According to rev-vdW-DF2, one Sn atom on free-standing monolayer 1H-TaS2 with one Ta vacancy (at the transition state for passing through) has an out-of-plane distance from the center plane of the sheet of 1.87 angstrom, a QTAIM charge of Sn of 1.15 e, a Hirshfeld-partitioned spin magnetization on Sn of 0.00 Bohr magnetons, a total magnetic moment of 0 Bohr magnetons, a minimum Sn–S separation of 2.42 angstrom and an E$_{def}$ of the sheet of 1.28 eV.

According to r2SCAN+rVV10, one V atom on free-standing monolayer 1H-MoS2 with two neighbouring empty S columns (where it lands) (remark: this method missed its lab check) has an out-of-plane distance from the center plane of the sheet of 1.57 angstrom.